DFT results

At the DFT-r2SCAN level, an H atom (neighbours In at 1.86 Å (which has 5 O), In at 1.88 Å (5 O), In at 2.35 Å (5 O); nearest O at 2.42 and 2.45 Å) at an O vacancy holding one H (charge -1; as H on metal; the missing O was bonded to 3 In; nearest metals In at 1.9 Å, In at 2.0 Å, In at 2.2 Å, Zn at 3.0 Å and In at 3.1 Å) in amorphous InGaZnO4 (remark: such values missed their lab check, which had only other elements; a learned potential made the glass; it may ionize in a larger cell; metals trap two of the electrons, and in HSE06 such forms are almost never as stable as charge +1) shows a quadrupole coupling C_Q of ²H of 0.060 MHz and a field-gradient asymmetry η of 0.38.